Simulation summary

Compound, Symmetry, Functional, Result
Ca₇Ni₂₀H₂₃, Cmmm, r2SCAN, formation energy per atom -0.34 eV atom⁻¹
HfMoO₅, Pnma, r2SCAN, D_calc 4.43 g/cm^3; energy relative to competing phases 24 meV/atom; atomisation energy per atom 6.54 eV atom⁻¹